Calculated properties

* AlCu2Se4Zn (I-42m, no. 121): r2SCAN meta-GGA resistivity times mean free path along worst axis 29.0 ×10⁻¹⁶ Ω m²
* B4Ce3Co11 (P6/mmm, no. 191): r2SCAN meta-GGA nearest neighbours (Co–B) 2.03 Å, nearest neighbours (Co–Co) 2.44 Å, nearest neighbours (Ce–Co) 2.86 Å